Computed values

TiCrIr6 (space group P-6m2), neutral Cr-on-Ir antisite (site 1 of 2), 24-atom cell / r2SCAN (remark: doubtful: the cells may be in different spin or electronic states, so their differences needn't come from the stated change) / density of states within about 0.4 eV of the Fermi level 0.647 states/eV per atom / net spin moment of the cell 4.71 μB
N2Zr5 (space group #2), neutral O interstitial defect (O_{i}), 28-atom host supercell / r2SCAN / density of states within about 0.4 eV of the Fermi level 0.594 states/eV per atom
AgBiSn (space group #216), Mg-for-Ag substitution (Mg_{Ag}), 1/8 substitution / PBEsol / density of states within about 0.4 eV of the Fermi level 0.369 states/eV per atom
Co15ReFe16 (space group Fm-3m) / WC / density of states within about 0.4 eV of the Fermi level 0.934 states/eV per atom / spin polarisation near the Fermi level -53.06 % / largest spin moment on one atom 2.800 μB
β-uranium sesquinitride, W-for-U substitution (W_{U}), 1/12 substitution / rVV10 / density of states within about 0.4 eV of the Fermi level 1.266 states/eV per atom / spin polarisation near the Fermi level 69.15 % / net spin moment of the cell 17.99 μB / largest spin moment on one atom 1.555 μB
Al3Ga3N4P2 (space group #156), C-for-N substitution (C_{N}) (site 3 of 4), 1/12 substitution / optPBE-vdW / density of states within about 0.4 eV of the Fermi level 0.060 states/eV per atom
In2Se4SnY (space group #10) / r2SCAN / density of states within about 0.4 eV of the Fermi level 0.301 states/eV per atom
CuIrSc2 (space group #225) / HSE06 / density of states within about 0.4 eV of the Fermi level 0.461 states/eV per atom